- HfZrPtCo (F-43m): hybrid DFT (HSE06) elastic stiffness constant C44 64.94 GPa, highest spin moment of any atom 1.927 μ_B, polycrystalline Poisson's ratio ν (Hill average) 0.335, isotropic aggregate V_P 4.421 km/s, polycrystalline shear wave velocity 2.205 km/s, Debye temperature from elastic constants 282.2 K
- ζ-V4C3: MACE-MPA-0 (machine-learned potential) elastic stiffness constant C44 121.6 GPa, polycrystalline Poisson's ratio ν (Hill average) 0.305, isotropic aggregate V_P 9.121 km/s, polycrystalline shear wave velocity 4.835 km/s, Debye temperature from elastic constants 751.4 K
- RuRh8 (I4/mmm): PET-OMAD-S (machine-learned potential) elastic stiffness constant C44 206.8 GPa, polycrystalline Poisson's ratio ν (Hill average) 0.231, isotropic aggregate V_P 6.439 km/s, polycrystalline shear wave velocity 3.808 km/s, Debye temperature from elastic constants 527.8 K
- NaHoO2 (R-3m): DFT (PBEsol) elastic stiffness constant C44 35.61 GPa, highest spin moment of any atom 3.848 μ_B, polycrystalline Poisson's ratio ν (Hill average) 0.239, isotropic aggregate V_P 4.880 km/s, polycrystalline shear wave velocity 2.860 km/s, Debye temperature from elastic constants 396.1 K
- CsNa2VO4 (I-42m): PET-MAD-S 1.6 (machine-learned potential) elastic stiffness constant C44 12.77 GPa, polycrystalline Poisson's ratio ν (Hill average) 0.323, isotropic aggregate V_P 4.388 km/s, polycrystalline shear wave velocity 2.244 km/s, Debye temperature from elastic constants 293.3 K
- HgZnSSe (R3m): PET-OMAD-S (machine-learned potential) elastic stiffness constant C44 18.85 GPa, polycrystalline Poisson's ratio ν (Hill average) 0.343, isotropic aggregate V_P 3.627 km/s, polycrystalline shear wave velocity 1.772 km/s, Debye temperature from elastic constants 206.3 K
- TiNiCo2 (P4/mmm): SevenNet-l3i5 (machine-learned potential) (remark: doubtful: it relaxed to a cell whose proportions differ from the given one's by over 8%) elastic stiffness constant C44 87.31 GPa, polycrystalline Poisson's ratio ν (Hill average) 0.338, isotropic aggregate V_P 5.674 km/s, polycrystalline shear wave velocity 2.809 km/s, Debye temperature from elastic constants 414.2 K
- Ca4N2ClI (R-3m): PET-OMat-S+D3(BJ) (machine-learned potential) elastic stiffness constant C44 34.42 GPa, polycrystalline Poisson's ratio ν (Hill average) 0.217, isotropic aggregate V_P 5.598 km/s, polycrystalline shear wave velocity 3.364 km/s, Debye temperature from elastic constants 405.6 K
- SrAuP (P63/mmc): DFT (r2SCAN) elastic stiffness constant C44 33.57 GPa, polycrystalline Poisson's ratio ν (Hill average) 0.249, isotropic aggregate V_P 4.127 km/s, polycrystalline shear wave velocity 2.386 km/s, Debye temperature from elastic constants 276.6 K
- Zr4TaC5 (I4/m): PET-OMat-S (machine-learned potential) elastic stiffness constant C44 150.8 GPa, polycrystalline Poisson's ratio ν (Hill average) 0.214, isotropic aggregate V_P 7.596 km/s, polycrystalline shear wave velocity 4.582 km/s, Debye temperature from elastic constants 647.8 K
- Sn3Mg2SeTe4 (R3m): PET-MAD-S 1.6 (machine-learned potential) elastic stiffness constant C44 31.85 GPa, polycrystalline Poisson's ratio ν (Hill average) 0.260, isotropic aggregate V_P 3.650 km/s, polycrystalline shear wave velocity 2.077 km/s, Debye temperature from elastic constants 223.7 K
- Hg4ZnSeTe4 (R3m): Stillinger-Weber (force field) elastic stiffness constant C44 13.77 GPa, polycrystalline Poisson's ratio ν (Hill average) 0.344, isotropic aggregate V_P 2.969 km/s, polycrystalline shear wave velocity 1.447 km/s, Debye temperature from elastic constants 153.4 K
- MnCoZrSi2 (I-4m2): DFT-LDA (remark: doubtful) elastic stiffness constant C44 104.8 GPa, polycrystalline Poisson's ratio ν (Hill average) 0.309, isotropic aggregate V_P 7.011 km/s, polycrystalline shear wave velocity 3.689 km/s, Debye temperature from elastic constants 519.1 K
- RbScSSe (R3m): SevenNet-l3i5 (machine-learned potential) elastic stiffness constant C44 24.50 GPa, polycrystalline Poisson's ratio ν (Hill average) 0.259, isotropic aggregate V_P 4.435 km/s, polycrystalline shear wave velocity 2.530 km/s, Debye temperature from elastic constants 282.2 K
- Pb3TaTi2O9 (P-3m1): MACE-MPA-0 (machine-learned potential) elastic stiffness constant C44 68.56 GPa, polycrystalline Poisson's ratio ν (Hill average) 0.301, isotropic aggregate V_P 5.385 km/s, polycrystalline shear wave velocity 2.873 km/s, Debye temperature from elastic constants 406.2 K
- Zn5SeTe4 (I-4): PET-MAD-S 1.6 (machine-learned potential) elastic stiffness constant C44 33.57 GPa, polycrystalline Poisson's ratio ν (Hill average) 0.281, isotropic aggregate V_P 3.842 km/s, polycrystalline shear wave velocity 2.120 km/s, Debye temperature from elastic constants 233.7 K
- Cu2CrSiSe4 (I-42m): PET-OMat-S (machine-learned potential) elastic stiffness constant C44 30.01 GPa, polycrystalline Poisson's ratio ν (Hill average) 0.361, isotropic aggregate V_P 4.142 km/s, polycrystalline shear wave velocity 1.934 km/s, Debye temperature from elastic constants 231.6 K
- Sc3Cu2Ag3 (P-62m): SevenNet-l3i5 (machine-learned potential) elastic stiffness constant C44 26.64 GPa, polycrystalline Poisson's ratio ν (Hill average) 0.356, isotropic aggregate V_P 4.180 km/s, polycrystalline shear wave velocity 1.976 km/s, Debye temperature from elastic constants 249.7 K
- MgPdNiIn (F-43m): DFT (PBEsol) elastic stiffness constant C44 74.68 GPa, polycrystalline Poisson's ratio ν (Hill average) 0.376
- Fe2Co3Pt (P-3m1): PET-OMat-S (machine-learned potential) elastic stiffness constant C44 64.47 GPa, polycrystalline Poisson's ratio ν (Hill average) 0.333, isotropic aggregate V_P 4.968 km/s, polycrystalline shear wave velocity 2.486 km/s, Debye temperature from elastic constants 361.1 K
- Pb6SnSSe6 (R3m): DFT (PBEsol) elastic stiffness constant C44 48.65 GPa, polycrystalline Poisson's ratio ν (Hill average) 0.265, isotropic aggregate V_P 3.451 km/s, polycrystalline shear wave velocity 1.952 km/s, Debye temperature from elastic constants 213.6 K
- FeCoPt (P63/mmc): MACE-MPA-0 (machine-learned potential) elastic stiffness constant C44 74.40 GPa, polycrystalline Poisson's ratio ν (Hill average) 0.294, isotropic aggregate V_P 5.104 km/s, polycrystalline shear wave velocity 2.757 km/s, Debye temperature from elastic constants 388.8 K
- Ti2SiWC4 (P3m1): MACE-MPA-0 (machine-learned potential) elastic stiffness constant C44 48.49 GPa, polycrystalline Poisson's ratio ν (Hill average) 0.345, isotropic aggregate V_P 6.180 km/s, polycrystalline shear wave velocity 3.004 km/s, Debye temperature from elastic constants 434.8 K
- Nb3Co8Pt (P3m1): PET-OMat-S (machine-learned potential) elastic stiffness constant C44 78.17 GPa, polycrystalline Poisson's ratio ν (Hill average) 0.292, isotropic aggregate V_P 5.409 km/s, polycrystalline shear wave velocity 2.933 km/s, Debye temperature from elastic constants 418.5 K